When La on Hf's site next to a vacancy of O in HfO2 (space group Pca21) (in its lowest form at each charge) is calculated with r2SCAN (remark: not checked against measurements), the relaxation volume at charge -1, Fermi level at the top of the valence band is 9.9 Å^3, the V_rel (q = -1, EF = CBM) is 8.2 Å^3, the dE_f/dε_∥ ((001) biaxial strain, tension positive, charge state -1, EF = E_VBM) is -184 meV/% and the dE_f/dε (uniaxial stress ∥ [100], tensile ε > 0, q = -1, EF = E_VBM) is -33 meV/%.
We ran r2SCAN on a complex of B substituting for Si and Y substituting for Hf in HfSiO₄ (space group I4₁/amd) (most stable configuration of each charge state) (remark: not checked against measurements) and found that its relaxation volume at charge -1, Fermi level at the top of the valence band is 2.7 Å^3 and its V_rel (q = -1, EF = CBM) is -1.3 Å^3.
We ran DD-r2SCAN on a complex of As substituting for Si and N substituting for C in 4H-SiC (space group P6₃mc) (most stable configuration of each charge state) (remark: not checked against measurements) and found that its defect relaxation volume for q = 0 is 5.4 Å^3, its slope of the defect formation energy versus biaxial strain in the (001) plane (tensile positive) for charge state 0 is -203 meV/%, its dE_f/dε for uniaxial stress ∥ [100] (ε > 0 in tension, q = 0, min. over orientations) is -135 meV/% and its maximum ∂E_form/∂ε over orientations, uniaxial tension along [100] with lateral relaxation, charge state 0 is 27 meV/%.